DFT results

Ti2Ni3Si4 in Cmce by BEEF-vdW (remark: doubtful: it includes the strain energy of another functional's geometry) -> formation energy -0.66 eV/atom
AgS2Y in P2/m by r2SCAN meta-GGA -> formation energy -1.58 eV/atom
HfS2Te2Zr in P2/m, ultrathin sheet, 1-layer slab by MACE-MPA-0+D3(BJ) (machine-learned potential) -> formation energy -1.11 eV/atom
MoNiRu in P21/m by r2SCAN+rVV10 (remark: doubtful: it includes the strain energy of another functional's geometry) -> formation energy -0.02 eV/atom
Ge2NiPtSi2Zr4 in Cm by r2SCAN meta-GGA -> formation energy -0.98 eV/atom
Ga3NiSi2Y3 in P-62m by r2SCAN meta-GGA -> formation energy -0.74 eV/atom
Ag2Ba2Sn in C2/c by r2SCAN meta-GGA -> formation energy -0.49 eV/atom
CMo2N2Ta in P-6m2 by SevenNet-0 (machine-learned potential) -> formation energy -0.49 eV/atom
AlBiS2 in P2/c by r2SCAN+SOC (remark: doubtful: it includes the strain energy of another functional's geometry) -> formation energy -0.87 eV/atom
Bi2SbScTe6 in Pm by DFT-LDA (remark: doubtful: it includes the strain energy of another functional's geometry) -> formation energy -0.41 eV/atom
Fe2Ni2Pd in P4/mbm by MACE-MPA-0 (machine-learned potential) -> formation energy 0.01 eV/atom
Pt2AuCu5 in I4/mmm by DFT-LDA (remark: doubtful: it includes the strain energy of another functional's geometry) -> formation energy -0.05 eV/atom
MoWTl2O8 in Immm by rMS-RPBEl (remark: doubtful: it includes the strain energy of another functional's geometry) -> formation energy -1.13 eV/atom
CoF6Pt in P-31c by r2SCAN meta-GGA -> formation energy -1.83 eV/atom
Mg4Te3S in Cm by r2SCAN meta-GGA -> formation energy -1.17 eV/atom
AgS2Sb in P4mm by DFT (PBEsol) -> formation energy -0.17 eV/atom [experimental value: AgS2Sb (phase not stated): formation enthalpy -103 kJ/mol, or -0.267 eV/atom (298 K, EMF)]